{"compound": "(11-20) AuSr2N surface", "space_group": "R3m, no. 160", "system": "3.8 Å film", "method": "r²SCAN", "surface energy σ [J m-2]": 0.6}
{"compound": "YbBr2", "space_group": "Pbcn", "method": "HSE12s", "calculated minimum vertical band gap [eV]": 4.048}
{"compound": "Zn3AgTi12", "space_group": "P4/mmm, no. 123", "system": "neutral titanium vacancy (V(Ti)) (site 4 of 5), 32-atom cell, from the pure elements", "method": "HSE", "remark": "doubtful: it includes the strain energy of another functional's geometry", "E_f [eV]": 2.1}
{"compound": "ZrNi3Ge2", "space_group": "P63/mmc", "system": "Hf substituting for Zr, 1 in 6", "method": "r²SCAN", "a-axis length [Å]": 3.958, "lattice parameter c [Å]": 12.14, "average bond length at the dopant site (14 nearest neighbors) [Å]": 2.925, "volume change per atom [%]": -0.265}
{"compound": "inverse trirutile V2WO6", "system": "magnesium atom occupying a tungsten lattice site (Mg(W)), 1 in 4", "method": "HSE12s", "total magnetic moment per cell [μB]": 12, "maximum site-projected spin moment [μB]": 1.634}
{"compound": "SrNi2Ge2", "space_group": "I4/mmm", "system": "(101) surface, 15.3 Å film", "method": "r²SCAN", "density of states within about 0.2 eV of the Fermi energy [states/eV per atom]": 0.510}
{"compound": "TaZr2Se6", "space_group": "R-3, no. 148", "system": "2D sheet, 1 layer", "method": "vdW-DF2", "cleavage energy E_cl [J m-2]": 0.3}
{"compound": "Sn2F3Cl", "space_group": "P2_13, no. 198", "system": "neutral chlorine vacancy (V(Cl)), 24-atom cell", "method": "HSE", "average outward displacement of the defect's nearest neighbors [Å]": -0.015, "largest atomic shift in the host crystal [Å]": 0.087}
{"compound": "Ga8TeSe3S4", "space_group": "P1, no. 1", "method": "mBEEF", "calculated largest energy gap near the Fermi level [eV]": 1.744, "calculated ε(lowest unoccupied) − ε(highest occupied) [eV]": 1.744}
{"compound": "Ti2SiGe3", "space_group": "C2", "method": "PET-MAD-S 1.6 (machine-learned potential)", "V/N [Å^3/atom]": 15}
{"compound": "Hf2Ta3Si4", "space_group": "P21/c", "method": "GGA-PBEsol", "density of states within about 0.4 eV of the Fermi energy [states/eV per atom]": 0.350}
{"compound": "RuSeTe", "space_group": "P2_1/c, no. 14", "system": "bismuth atom occupying a tellurium lattice site (Bi(Te)), 1 in 8", "method": "HSE", "calculated largest energy gap near the Fermi level [eV]": 0.812, "calculated ε(lowest unoccupied) − ε(highest occupied) [eV]": 0.000}